Computed values

compound; space group; case; functional; remark; isotropic ¹⁷⁷Hf hyperfine coupling a [MHz]; axial ¹⁷⁷Hf hyperfine coupling b (A∥ = a + 2b) [MHz]
HfO2; Pca21; Ti on Hf's site next to interstitial H, charge 0, spin 1/2, about C1 symmetry, nucleus: Hf with 7 O at 2.05 to 2.30 Å, 3.37 Å from the atom with the most spin; HSE06; "hardly checked against measurements for such a metal; the electron may be partly the host's own; the isotropic part lacks core polarization"; 4.79; 0.21